Computed values

[r2SCAN] ZrTaTc2 in Fm-3m: density = 11.65 g/cm³, cohesive energy = 7.04 eV/atom, states at Fermi level = 0.77 per eV per atom
[PBEsol] IrO₄₇Zr₂₄ in P1, #1: density = 6.16 g/cm³, energy above competing phases = 71 meV/atom
[r2SCAN] Ca5Pt3 in I4/mcm: density = 6.46 g/cm³, energy above competing phases = 7 meV/atom, cohesive energy = 4.30 eV/atom, states at Fermi level = 0.40 per eV per atom
[r2SCAN] N₄Yb₄Zr in R3̄m, #166: density = 9.95 g/cm³, energy above competing phases = 12 meV/atom, cohesive energy = 5.26 eV/atom, states at Fermi level = 1.58 per eV per atom
[r2SCAN] BaPtO2 in Pnma: density = 7.81 g/cm³, cohesive energy = 5.16 eV/atom
[r2SCAN] AlN₆TaTi₂Zr₂ in C2/m, #12: density = 7.63 g/cm³, energy above competing phases = 179 meV/atom, cohesive energy = 6.70 eV/atom, states at Fermi level = 0.28 per eV per atom
[r2SCAN] C₃PbZr₄ in P6₃/mmc, #194: density = 7.97 g/cm³, energy above competing phases = 1 meV/atom, cohesive energy = 6.97 eV/atom, states at Fermi level = 0.28 per eV per atom
[r2SCAN+rVV10] Ag2HgGeSe2S2 in C2: density = 6.15 g/cm³, energy above competing phases = 21 meV/atom, cohesive energy = 3.09 eV/atom
[r2SCAN+rVV10] barium zinc tungstate in P3̄m1, #164: density = 7.56 g/cm³, energy above competing phases = 21 meV/atom, cohesive energy = 5.90 eV/atom
[r2SCAN+rVV10] K8Ag8Mg8HfSn7O32 in P1: density = 5.65 g/cm³, energy above competing phases = 28 meV/atom, cohesive energy = 4.58 eV/atom
[r2SCAN] Na6Sn2(BO3)4(SO4) in Fd-3: density = 3.39 g/cm³, energy above competing phases = -7 meV/atom, cohesive energy = 5.18 eV/atom
[r2SCAN] CaLi₂Sn₂Te₄ in R3̄m, #166: density = 4.97 g/cm³, energy above competing phases = 50 meV/atom, cohesive energy = 3.21 eV/atom